Computed values

r²SCAN+rVV10 predicts that ZrC₂N₄ (C2/c) has a magnetic moment per atom of 0.00 μB/atom. r2SCAN meta-GGA gives ZnMgNF (Pmc2₁) a magnetic moment per atom of 0.00 μB/atom. r2SCAN meta-GGA gives Al₃SrSi (P4/mmm) a magnetic moment per atom of 0.00 μB/atom. HSE06+D3 predicts that ZrBr₂Cl₂ (Cmmm) has a magnetic moment per atom of 0.00 μB/atom. r2SCAN meta-GGA gives ZnPb₂TeO₆ (R3) a magnetic moment per atom of 0.00 μB/atom. r2SCAN meta-GGA gives ReDyN₂ (C2/m) (remark: 4f moments left out) a magnetic moment per atom of 0.00 μB/atom. r2SCAN meta-GGA gives cubic Laves phase Ir₂Sr a magnetic moment per atom of 0.16 μB/atom. r2SCAN meta-GGA predicts that TcRbO₃ (Pm-3m) has a magnetic moment per atom of 0.00 μB/atom. r2SCAN meta-GGA predicts that Nb₃ScH₈ (Pm-3m) has a magnetic moment per atom of 0.00 μB/atom. r²SCAN+rVV10 predicts that LaLiI₂ (P-3m1) has a magnetic moment per atom of 0.00 μB/atom. optB86b-vdW gives GeICl₄ (P-1) a magnetic moment per atom of 0.00 μB/atom. r²SCAN+rVV10 gives AlLu₂ (I4/mcm) a magnetic moment per atom of 0.27 μB/atom. r2SCAN meta-GGA gives Nb₃TaO₁₀ (P1) a magnetic moment per atom of 0.00 μB/atom. DFT (PBEsol) predicts that RhBaH₃ (Pm-3m) has a magnetic moment per atom of 0.00 μB/atom. HSE06 hybrid DFT predicts that akimotoite (magnesium metasilicate) has a magnetic moment per atom of 0.00 μB/atom. rev-vdW-DF2 predicts that paraelectric antimony sulphoiodide has a magnetic moment per atom of 0.00 μB/atom. r2SCAN meta-GGA gives TaTiN₃ (R3c) a magnetic moment per atom of 0.00 μB/atom. r²SCAN+rVV10 predicts that AgRb₂SbI₆ (R-3) has a magnetic moment per atom of 0.00 μB/atom. r²SCAN+rVV10 predicts that LaCaBa₂Sb₂ (Immm) has a magnetic moment per atom of 0.00 μB/atom. r2SCAN meta-GGA gives TiCa₂GeN₄ (I-4) a magnetic moment per atom of 0.00 μB/atom. r²SCAN+rVV10 gives digallium monosulfide (Ga₂S) (P-3m1) a magnetic moment per atom of 0.00 μB/atom. r²SCAN+rVV10 gives SiS2 (P42/nmc) a magnetic moment per atom of 0.00 μB/atom. HSE06 hybrid DFT predicts that Li2GeSe3 (Cmc21) has a magnetic moment per atom of 0.00 μB/atom. r²SCAN+rVV10 gives germanium(II) telluride (GeTe) (P6₃mc) a magnetic moment per atom of 0.00 μB/atom. r2SCAN meta-GGA predicts that lanthanum polyphosphate (LaP₃O₉) (P2₁/c) has a magnetic moment per atom of 0.00 μB/atom. r2SCAN meta-GGA predicts that BeBaSi (P-6m2) has a magnetic moment per atom of 0.00 μB/atom. r2SCAN meta-GGA gives CuTi₅Sb₂ (I4/mcm) (remark: the magnetic order is undecided) a magnetic moment per atom of 0.06 μB/atom. HSE06 hybrid DFT predicts that stolzite (lead tungsten oxide) has a magnetic moment per atom of 0.00 μB/atom. r²SCAN+rVV10 predicts that BeN₃Cl (P2₁/m) has a magnetic moment per atom of 0.00 μB/atom. r2SCAN meta-GGA predicts that CuWO2(AsO4) (Pnma) has a magnetic moment per atom of 0.00 μB/atom. r2SCAN meta-GGA gives SnCuLa₃Se₇ (P6₃) a magnetic moment per atom of 0.00 μB/atom. r2SCAN meta-GGA gives BaZn3S4 (I-4m2) a magnetic moment per atom of 0.00 μB/atom.